First-principles data

* tetragonal YSc₄Ir₅ (P4/mmm, tetragonal), (001) plane strained biaxially by +2.4%, remaining dimensions unchanged: r²SCAN (remark: doubtful: the k-mesh, or the interpolation on it, may be too coarse) shortest Y nearest-neighbour distance 3.013 Å, distance from yttrium to the furthest atom in its first coordination sphere 3.544 Å